DFT results

transition-state theory on optB88-vdW//r²SCAN+rVV10 predicts that the reaction SiH3(NiPr2) → C6H16NSi* + H* (by C-H scission; SiH3(NiPr2) = (diisopropylamino)silane) at a full inhibitor layer of aniline (bound by aniline → C6H6N* + ½ H2; 5.4 per nm²), less one molecule per cell, on bare copper(111) (lateral cell area 1.48 nm², under 10 Pa of gas) (remark: not checked against measurements; with estimated vibrations) has a log10 of the forward rate constant from the adsorbed state (s⁻¹) at 250 °C of -13.5. transition-state theory on rev-vdW-DF2//r²SCAN+rVV10 gives the reaction O-H* + Hf(NMe2)4 → O-Hf(NMe2)3* + HNMe2 (Hf(NMe2)4 = tetrakis(dimethylamido)hafnium) at a full inhibitor layer of acetic acid (bound by AcOH + OH* → C2H3O2* + H2O; 5.4 per nm²), less one molecule per cell, on amorphous Al2O3 with 7.2 OH/nm² (lateral cell area 1.11 nm², under 10 Pa of gas) (remark: not checked against measurements; from a constrained structure, not a true saddle; one patch of a glass that a learned potential made; the reference layer relaxed to a lower form; the slab has a lower form; with estimated vibrations) a log10 of the forward rate constant from the adsorbed state (s⁻¹) at 250 °C of -10.8.